P-type transport in cesium aluminum bromide (CsAlBr₄) [Pnma, No. 62] was studied in r²SCAN + SOC, where its Seebeck coefficient at 900 K (doping 1e+18 per cm³) equals 785 μV/K, its Seebeck coefficient at 900 K (doping 1e+19 per cm³) equals 587 μV/K, its Seebeck coefficient at 900 K (doping 1e+20 per cm³) equals 389 μV/K and its Seebeck coefficient at 900 K (doping 1e+21 per cm³) equals 194 μV/K.
Within r²SCAN, Ba3Yb4O9 [R3] is found to have a formation energy of -3.23 eV/atom.
P-type transport in SnSr₄Se₅ [I4, No. 79] was studied in r²SCAN + SOC, where its Seebeck coefficient at 900 K (doping 1e+18 per cm³) equals 676 μV/K, its Seebeck coefficient at 900 K (doping 1e+19 per cm³) equals 478 μV/K, its Seebeck coefficient at 900 K (doping 1e+20 per cm³) equals 278 μV/K and its Seebeck coefficient at 900 K (doping 1e+21 per cm³) equals 63 μV/K.
Within r²SCAN, AgSbF₇ [Pnma, No. 62] is found to have a nearest neighbours (Sb–F) of 1.86 Å and a nearest neighbours (Ag–F) of 2.02 Å.
Within r²SCAN, scheelite-type LuVO4 [I41/a] (at 300 K) is found to have a frequency below which heat is carried in 100 nm grains (50%) of 80 cm-1 and a frequency below which heat is carried in 100 nm grains (90%) of 307 cm-1.
C₈H₁₀K₂N₂Zn [C2/c, No. 15] was studied in r²SCAN+rVV10, where its mean phonon frequency (K) equals 120 cm-1, its mean phonon frequency (Zn) equals 170 cm-1, its mean phonon frequency (C) equals 610 cm-1, its mean phonon frequency (N) equals 437 cm-1 and its mean phonon frequency (H) equals 1565 cm-1.
WTaAgO₆ [R3, No. 146] was studied in r²SCAN, where its static dielectric constant equals 59.2.
Within r²SCAN, strontium ye'elimite (Sr₄Al₆O₁₂(SO₄)) [I4̄3m, No. 217] is found to have a bulk modulus of 91 GPa.
Within r²SCAN, Sr4SnO6 [R-3c] is found to have a rms displacement along one axis at 298 K (Sr) of 0.083 Å, a rms displacement along one axis at 298 K (Sn) of 0.061 Å and a rms displacement along one axis at 298 K (O) of 0.089 Å.
Within r²SCAN+U, CuFeO₅P [Pnma, No. 62] is found to have a rms displacement along one axis at 298 K (Cu) of 0.077 Å, a rms displacement along one axis at 298 K (Fe) of 0.070 Å, a rms displacement along one axis at 298 K (P) of 0.063 Å and a rms displacement along one axis at 298 K (O) of 0.087 Å.
Within r²SCAN+rVV10, ScH2Br [R-3m] (at 300 K) is found to have a frequency below which heat is carried in 100 nm grains (50%) of 96 cm-1 and a frequency below which heat is carried in 100 nm grains (90%) of 217 cm-1.
P-type transport in potassium trichlorocuprate(I) (K₂CuCl₃) [Pnma, No. 62] was studied in r²SCAN + SOC (remark: The holes are so heavy that they may hop rather than move in bands, which the calculation assumes), where its Seebeck coefficient at 600 K (doping 1e+18 per cm³) equals 812 μV/K, its Seebeck coefficient at 600 K (doping 1e+19 per cm³) equals 614 μV/K, its Seebeck coefficient at 600 K (doping 1e+20 per cm³) equals 416 μV/K and its Seebeck coefficient at 600 K (doping 1e+21 per cm³) equals 219 μV/K.